DFT results

compound & space group & system & theory & result \\
\hline
Pd2Ge3 & P63/mmc, hexagonal & - & HSE06 & mean density of states in a window of roughly ±0.2 eV centred on E_F 0.281 states/eV per atom \\
TiSe2 & R-3m & - & rev-vdW-DF2 & mean density of states in a window of roughly ±0.2 eV centred on E_F 0.316 states/eV per atom; Fermi-surface average of v_F 3.907 10⁵ m/s; G_Hill 15.62 GPa; E_VRH 40.68 GPa; elastic stiffness c11 104.4 GPa; elastic stiffness c12 24.16 GPa \\
Ba2Ag2Zn4GaPb & C2 & -1.6% uniaxial strain along [010] & WC & mean density of states in a window of roughly ±0.2 eV centred on E_F 0.452 states/eV per atom \\
Ni2Ag3 & I4/mmm, tetragonal & - & PBEsol & mean density of states in a window of roughly ±0.2 eV centred on E_F 0.842 states/eV per atom; spin polarization near the Fermi level -56.05 %; G_Hill 40.91 GPa; E_VRH 112.1 GPa; maximum site-projected spin moment 0.503 Bohr magnetons; ν_VRH 0.370 \\
Hf3Mn2Ag & P4/mmm, tetragonal & at 15 gigapascals & r2SCAN+rVV10 & mean density of states in a window of roughly ±0.2 eV centred on E_F 0.567 states/eV per atom \\
Rh4CoAl5 & P4/mmm, tetragonal & - & PBEsol & mean density of states in a window of roughly ±0.2 eV centred on E_F 0.258 states/eV per atom; spin polarization near the Fermi level 5.32 %; G_Hill 114.5 GPa; E_VRH 290.3 GPa; elastic stiffness c11 338.8 GPa; elastic stiffness c12 144.1 GPa \\
TiMo2SiN2 & P4mm & on the lattice of CrMo2SiN2 & r2SCAN & mean density of states in a window of roughly ±0.2 eV centred on E_F 0.838 states/eV per atom \\
PdAuSn4 & P4/mmm & - & PBEsol & mean density of states in a window of roughly ±0.2 eV centred on E_F 0.402 states/eV per atom \\